Computed values

## Cu2CdSiSe2Te2 (C2, no. 5)
r2SCAN results
photon energy at which the absorption coefficient reaches 10 μm⁻¹: 1.835 eV
spectral reflectance at 589 nm: 32.57 %
RI at 589 nm: 3.448
imaginary refractive index (589 nm): 0.817
RI at 193 nm: 1.898
imaginary refractive index (193 nm): 2.066

## intermetallic RhCo7 (Fm-3m, no. 225)
PBEsol results
net spin moment: 1.59 Bohr magnetons per atom

## cerium nickel silicide (CeNiSi) (P6_3/mmc, no. 194)
SevenNet-0 (machine-learned potential) results
cell volume per atom: 18.8 A^3/atom

## C24H18N6 (P-1, no. 2), at 0.5 GPa
HSE06+D3(BJ) results
computed band gap Eg: 0.49 eV

## SnSi5C2 (Pmm2, no. 25), +5.4% shear strain between [010] and [100]
r2SCAN results
D(E) averaged from about 0.2 eV below to about 0.2 eV above EF: 0.262 states/eV per atom
E_strain: 11.11 meV/atom
shear stress: 4.302 GPa

## In2SnP (P63/mmc)
optPBE-vdW results
cell volume per atom: 26.0 A^3/atom

## CuGaSiTe4 (I-4, no. 82)
HSE06 results
computed band gap Eg: 1.83 eV

## intermetallic MnCo3Fe2Ni2 (P-4m2, no. 115)
vdW-DF-cx results
remark: not the ground state
D(E) averaged from about 0.2 eV below to about 0.2 eV above EF: 1.150 states/eV per atom
spin polarization ratio near the Fermi energy: 2.36 %
maximum spin magnetic moment on a single atom: 2.231 μ_B

## rubidium chromium vanadium chloride (RbCrVCl6) (P-31m, no. 162)
PBEsol results
cell volume per atom: 27.3 A^3/atom

## calcium mercury aluminum germanide (CaHgAl4Ge2) (R-3m, no. 166)
PBEsol results
D(E) averaged from about 0.2 eV below to about 0.2 eV above EF: 0.186 states/eV per atom

## intermetallic BaZn2Bi2 (I4/mmm, no. 139), +1% uniaxial strain along [110]
r2SCAN results
remark: doubtful: the k-mesh, or the interpolation on it, may be too coarse
average Poisson strain: -0.489 %

## intermetallic Sr4AgCu3 (Pmm2, no. 25), +0.5% uniaxial strain along [100]
PBEsol results
D(E) averaged from about 0.2 eV below to about 0.2 eV above EF: 0.551 states/eV per atom
E_strain: 0.030 meV/atom
applied uniaxial stress (σ > 0 for tension): 0.145 GPa

## AlSbSiS (P3m1, no. 156)
r2SCAN+D3(BJ) results
E_f: -0.41 eV/atom

## Nb3CoNi2Si3 (P3m1), +0.5% biaxial strain in the (0001) plane
v2-sregTM results
remark: doubtful: the average over energy may be far from the value at the Fermi level itself, and can even change the other way
D(E) averaged from about 0.2 eV below to about 0.2 eV above EF: 0.511 states/eV per atom

## MgNi5Sn (P4/mmm), on the lattice of MgPd5Sn
PBEsol+SOC results
net spin moment: 0.17 Bohr magnetons per atom

## ReTe2Cl12 (P-1, no. 2), +2.4% uniaxial strain along [001]
r2SCAN+rVV10 results
longest center-to-vertex distance in the Re coordination polyhedron: 2.363 Å
average Poisson strain: -0.505 %